DFT results

YOF(0001) covered by Au(111) was studied in r2SCAN+rVV10, where its interfacial distance equals 2.73 Å.
Within r2SCAN+rVV10, In(101) on Si2N2O(010) (sinoite structure) is found to have an interfacial distance of 2.28 Å.
Ti-terminated PbTiO3(100) covered by Cu3Au(111) was studied in r2SCAN+rVV10, where its interfacial distance equals 2.36 Å.
Within r2SCAN+rVV10, GaN(10−10) covered by Pd(001) is found to have an interfacial distance of 1.95 Å.
Within r2SCAN+rVV10, TiO2-terminated BaTiO3(001) covered by Rh(001) is found to have an interfacial distance of 1.86 Å.
LaPO4(001) covered by W(110) was studied in r2SCAN+rVV10, where its interfacial distance equals 1.80 Å.
LaAlO3(11−20) covered by Pt(111) was studied in r2SCAN+rVV10, where its interfacial distance equals 1.98 Å.
Within r2SCAN+rVV10, Pt(111) on SiO2(100) (rutile structure) is found to have an interfacial distance of 2.89 Å.
Within r2SCAN+rVV10, OsO2(110) covered by TiAl(101) is found to have an interfacial distance of 0.85 Å.
diamond-type C(111) covered by Tl(0001) was studied in r2SCAN+rVV10, where its interfacial distance equals 2.85 Å.
Within r2SCAN+rVV10, CuPd(110) on SrHfO3(001) (orthorhombic perovskite structure) is found to have an interfacial distance of 1.99 Å.
Ta(110) on WSi2(001) (molybdenum disilicide structure) was studied in r2SCAN+rVV10, where its interfacial distance equals 1.56 Å.
Within r2SCAN+rVV10, corundum-type Ga2O3(0001) covered by Pt3Sn(111) is found to have an interfacial distance of 2.08 Å.
Within r2SCAN+rVV10, CaWO4(001) covered by Cu(001) is found to have an interfacial distance of 2.10 Å.
Within r2SCAN+rVV10, rutile-type GeO2(101) covered by Co(0001) is found to have an interfacial distance of 1.48 Å.
NiAl(110) on LaScO3(100) (orthorhombic perovskite structure) was studied in r2SCAN+rVV10, where its interfacial distance equals 2.10 Å.
Within r2SCAN+rVV10, Cu(001) on SnO2(100) (rutile structure) is found to have an interfacial distance of 1.21 Å.
Within r2SCAN+rVV10, V2C(110) covered by Pt(001) is found to have an interfacial distance of 1.20 Å.
Si2N2O(110) covered by Pb(111) was studied in r2SCAN+rVV10, where its interfacial distance equals 2.24 Å.
MoSi2(101) covered by Pd(111) was studied in r2SCAN+rVV10, where its interfacial distance equals 1.74 Å.
Al-terminated V2AlC(0001) covered by Mo(110) was studied in r2SCAN+rVV10, where its interfacial distance equals 2.22 Å.
Within r2SCAN+rVV10, Nb2O5(111) covered by Os(0001) is found to have an interfacial distance of 1.93 Å.
diamond-type C(111) covered by Os(0001) was studied in r2SCAN+rVV10, where its interfacial distance equals 2.01 Å.
Li2SiO3(100) covered by Ni(111) was studied in r2SCAN+rVV10, where its interfacial distance equals 2.30 Å.